The (100) surface plane of Ga2NAs [Pmn21, orthorhombic] (7.1 Å film) was studied in r2SCAN+rVV10 (remark: doubtful: it includes the strain energy of another functional's geometry), where its E_surf equals 0.82 J/m2. Within PBE+D4, the (11-20) surface plane of Ga3AlAs3Sb [P3m1, trigonal] (10.3 Å film) (remark: doubtful: it includes the strain energy of another functional's geometry) is found to have an E_surf of 0.69 J/m2. The (110) surface plane of TaVC2 [P4/mmm, tetragonal] (6.5 Å film) was studied in PET-OMAD-S (machine-learned potential), where its E_surf equals 1.48 J/m2. The (11-20) surface of PbSiGe2 [P3m1] (6.3 Å film) was studied in DFT-PBEsol, where its E_surf equals 0.70 J/m2. Within rev-vdW-DF2, the (11-20) surface plane of Au2AgSn [P-6m2, hexagonal] (6.3 Å film) (remark: doubtful: it includes the strain energy of another functional's geometry) is found to have an E_surf of 0.75 J/m2. Within DFT-PBEsol, the (10-10) surface plane of TiPdGe [P-62m, hexagonal] (7.6 Å film) is found to have an E_surf of 1.84 J/m2. Within PET-MAD-S 1.6 (machine-learned potential), the (001) surface plane of TaAg [P4/nmm, tetragonal] (12.1 Å film) is found to have an E_surf of 4.50 J/m2. Within MACE-MPA-0 (machine-learned potential), the (010) surface plane of beta-ZrSi (14.8 Å film) is found to have an E_surf of 1.87 J/m2. The (11-20) surface of Al5PAs4 [R3m] (6.0 Å film) was studied in MACE-MPA-0 (machine-learned potential), where its E_surf equals 0.67 J/m2. The (10-11) surface plane of PtCu [R-3m, rhombohedral] (6.9 Å film) was studied in SevenNet-0 (machine-learned potential), where its E_surf equals 1.60 J/m2. Within PBEsol+SOC, the (0001) surface plane of alpha-quartz GeO2 [P3121, trigonal] (13.3 Å film) is found to have an E_surf of 0.61 J/m2. Within WC, the (100) surface plane of Cu3Al2 [C2/m, monoclinic] (10.6 Å film) (remark: doubtful: it includes the strain energy of another functional's geometry) is found to have an E_surf of 1.65 J/m2. The (010) surface plane of ordered Ga0.4Al0.6P [Cm, monoclinic] (3.9 Å film) was studied in DFT-PBEsol, where its E_surf equals 0.77 J/m2. Within PET-MAD-S 1.6+D3(BJ) (machine-learned potential), the (11-20) surface of Ga3As2Sb [P3m1] (4.2 Å film) is found to have an E_surf of 0.62 J/m2. Within DFT (LDA), the (010) surface of MnP-type PtGe [Pnma] (7.4 Å film) (remark: doubtful: it includes the strain energy of another functional's geometry) is found to have an E_surf of 1.63 J/m2. Within PET-MAD-S 1.6 (machine-learned potential), the (010) surface plane of ordered TaAs0.5P0.5 [Imm2, orthorhombic] (6.8 Å film) is found to have an E_surf of 2.63 J/m2. The (100) surface plane of MoRuAl4 [Cmmm, orthorhombic] (6.8 Å film) was studied in r2SCAN+rVV10 (remark: doubtful: it includes the strain energy of another functional's geometry), where its E_surf equals 1.88 J/m2. Within DFT (LDA), the (110) surface plane of CoNi2Al3 [P4/mmm, tetragonal] (4.0 Å film) (remark: doubtful: it includes the strain energy of another functional's geometry) is found to have an E_surf of 2.30 J/m2. Within DFT (r2SCAN), the (100) surface of CdHgZnTe3 [Imm2] (4.5 Å film) is found to have an E_surf of 0.20 J/m2. The (110) surface plane of CrTaO4 [I41md, tetragonal] (4.6 Å film) was studied in DFT (r2SCAN), where its E_surf equals 1.38 J/m2. The (110) surface plane of MnZn [Pm-3m, cubic] (12.5 Å film) was studied in SevenNet-0 (machine-learned potential), where its E_surf equals 1.14 J/m2. Within DFT-PBEsol, the (10-11) surface plane of Mo2N [R-3m, rhombohedral] (12.2 Å film) (remark: doubtful: it includes the strain energy of another functional's geometry) is found to have an E_surf of 2.62 J/m2. The (100) surface plane of CoNiB2 [Pmn21, orthorhombic] (7.4 Å film) was studied in DFT-PBEsol, where its E_surf equals 3.15 J/m2. Within DFT-PBEsol, the (100) surface plane of Ga2AlPAs2 [I-4m2, tetragonal] (7.9 Å film) is found to have an E_surf of 0.78 J/m2.